According to DFT-PBEsol, the band of the rock of NH2 bonded to Si (mixed with the motion of the slab's own bonds; Si-N stretch of NH2 bonded to Si; 4 modes per cell) at the reacting site after the step N-H* + HfCl4 → N-HfCl3* + HCl on α-cristobalite SiO2(101) with 4.9 NH2 per nm² (1.6 nm² cell) (remark: such values missed their lab check in r2SCAN+rVV10; one of several forms of this termination; the product may have lower forms) has a harmonic vibrational frequency (intensity-weighted average) of 884 cm⁻¹.